DFT results

| Compound | Case | Method | Remark | Restoring force on Cl at 9.34 fs [eV/Å] | Restoring force on Cl at 19.93 fs [eV/Å] | Restoring force on Cl at 32.05 fs [eV/Å] | Restoring force on Cl at 43.55 fs [eV/Å] | Restoring force on Cl at 59.26 fs [eV/Å] | Restoring force on Cl at 76.92 fs [eV/Å] |
|---|---|---|---|---|---|---|---|---|---|
| chlorinated HfO2(-111) (monoclinic) with 2.3 terminal Cl and 6.9 bridging Cl per square nanometre | recoil ejection of Cl from the surface, 5.999 eV Cl recoil perpendicular to and away from the surface, site 0.47 Å below the outermost atom, 3 Cl–Hf surface bonds, cell area 1.31 nm², 0 K, one run | r2SCAN molecular dynamics | the fragment may still share charge with the slab where its flight was stopped | 2.15 | 2.17 | 1.71 | 1.33 | 0.92 | 0.56 |